With r2SCAN-D4//ωB97X-D3(BJ), we obtain for gaseous Zr(OtBu)4 (name: tetrakis(tert-butoxo)zirconium) (remark: not checked against measurements; the ion is at best metastable) an adiabatic electron affinity of -0.32 eV and an anion vertical detachment energy of 1.29 eV.